Computed values

hydroxylated monoclinic HfO₂(-111) surface (2.3 terminal OH/nm², 2.3 bridging OH/nm²), C atom (bonded to O and Cr, and to O of the surface) of intact adsorbed Cr(CO)6, adsorption density 0.76 nm⁻² by PBEsol ΔSCF on r²SCAN+rVV10 geometries (remark: its lab check passed, but had no case like this; a bond of the surface opens; less sure, as electrons probably drifted into a level that the hole pulls down) → BE(C 1s) relative to E_vac of the surface prior to adsorption (single-line experimental calibration) 292.37 eV
(101) surface of α-cristobalite SiO₂ with a single-silanol density of 4.9 nm⁻², C atom (in a molecule with no bond to the surface; bonded to 3 H and N; one of 10 alike) of intact adsorbed Ta(NMe2)5, adsorption density 0.61 nm⁻² by r²SCAN ΔSCF on r²SCAN+rVV10 geometries (remark: its lab check passed, but had no case like this; at best metastable, as a reacted form is lower) → BE(C 1s) relative to E_vac of the surface prior to adsorption (single-line experimental calibration) 290.52 eV